Simulation summary

| Crystal | Symmetry | Case | Functional | Remark | Result |
|---|---|---|---|---|---|
| rhombohedral Ti₂CF | R3̄m | - | r²SCAN | - | calculated band gap 0.0 eV |
| tetragonal LaNi₂In₂ | P4/nmm | (112) surface plane, without spin polarization | r²SCAN | - | surface energy 1.0 J/m² |
| PtAg7 | Fm-3m | - | r²SCAN | - | net magnetic moment 0.0 μB per atom |
| Rb4MgCl6 | R-3c | - | r2SCAN+rVV10 | - | calculated band gap 5.4 eV |
| orthorhombic Ba₂CuGeSi₂ | Imm2 | - | r2SCAN+rVV10 | - | shear modulus 37 GPa; Young's modulus 91 GPa |
| Pt2ZnGa | Fm-3m | - | r2SCAN+rVV10 | - | net magnetic moment 0.0 μB per atom |
| orthorhombic ScNbO₄ | Cmcm | - | r²SCAN | - | bulk modulus 173 GPa |
| tetragonal ScHfTi₂Sb₂ | I4mm | - | r2SCAN, for the best-conducting or the mean polarisation | above a zero of ε1 at 0.41 eV that is too damped to count | energy of the lowest plasmon for the best-conducting or the mean polarisation 17.20 eV |
| Sc7In3N2 | I4/mmm | temperature: 300, grain: 20 | r²SCAN | - | share of the heat-carrying phonons' scattering that is by four-phonon collisions at 300 K by the Boltzmann equation in r2SCAN 5.2 %; free path beyond which half of the heat is carried at 300 K by the Boltzmann equation in r2SCAN 58.6 nm |
| rhombohedral MgPdF₆ | R3̄ | - | r²SCAN | - | shear modulus 33 GPa; Young's modulus 77 GPa |
| Sr2ZnTeO6 | I4/m | - | r2SCAN+U | - | net magnetic moment 0.0 μB per atom |
| hexagonal Ta₂AuAl₃ | P6₃/mmc | - | GGA-PBEsol | - | density 11.34 g/cm³; energy above competing phases -33 meV/atom; states at Fermi level 0.25 per eV per atom |
| tetragonal Ti₄ZnBi₂ | I4/mcm | - | r2SCAN+rVV10 | - | largest atomic moment 0.90 μB; magnetisation 0.40 T; size of the spin polarisation at Fermi level 29 %; lead of parallel spins over the best other order 13 meV per magnetic atom |
| corundum-type Mg4Ta2O9 | P-3c1 | - | r2SCAN+rVV10 | - | lattice thermal conductivity in its best direction at 300 K by the Boltzmann equation in r2SCAN 9.19 W/(m K) |
| rhombohedral SrLa₃Te₄ | R3̄m | (011̄8) surface plane | r2SCAN+rVV10 | - | work function 2.8 eV |
| stannite Cu₂HgGeTe₄ | - | temperature: 300, mass of: Hg, mass: 65.0 | Boltzmann equation in r2SCAN, with Hg's mass set to 65 | - | mean width of the phonons, as a share of their frequency, at 300 K by the Boltzmann equation in r2SCAN, with one element's mass changed 1.82 %; share of the lattice thermal conductivity that is tunnelling between modes at 300 K by the Boltzmann equation in r2SCAN, with one element's mass changed 2.02 %; share of the heat-carrying phonons' scattering that is by four-phonon collisions at 300 K by the Boltzmann equation in r2SCAN, with one element's mass changed 23.0 %; free path beyond which half of the heat is carried at 300 K by the Boltzmann equation in r2SCAN, with one element's mass changed 90.5 nm |
| rhombohedral Hf₄N₃ | R3m | - | r²SCAN | - | density 13.57 g/cm³; energy above competing phases 53 meV/atom; cohesive energy 7.39 eV/atom; states at Fermi level 0.38 per eV per atom |
| monoclinic AuAl | P2₁/m | - | GGA-PBEsol | - | shear modulus 40 GPa; Young's modulus 108 GPa |
| monoclinic CaHg₂Te₃ | Cc | - | r2SCAN+rVV10 | - | density 6.06 g/cm³; energy above competing phases 149 meV/atom; cohesive energy 2.47 eV/atom |
| monoclinic In₃SbTe₃ | Cm | - | r2SCAN+rVV10 | - | shear modulus 15 GPa; Young's modulus 38 GPa |
| Cd3ZnTe4 | I-42m | - | B3LYP | - | calculated band gap 1.6 eV |
| rhombohedral Mg₂Pd₃In | R3̄m | (213̄1) surface plane | r²SCAN | - | surface energy 1.0 J/m² |
| orthorhombic Ca₂AlTiO₅ | Ima2 | - | r2SCAN, from the optical spectrum | - | plasma energy of the free electrons 2.02 eV |
| orthorhombic BiCdS₂Cl | Pnma | - | HSE | - | calculated band gap 2.8 eV |